crystal, case, theory, remark, transition-state energy (relative to the separated reactants) [eV]
clean (0001) facet of Ru, "reaction [C6H17N2Si]* + TiCl4 → Cl* + [C6H17N2Si]TiCl3* at a full inhibitor layer of bis(dimethylamino)dimethylsilane (bound by SiMe2(NMe2)2 → SiC6H17N2* + ½ H2; 1.9 per nm²), 1.57 nm² cell", optB88-vdW//r2SCAN+rVV10, "not checked against measurements; from a constrained structure, not a true saddle", -0.56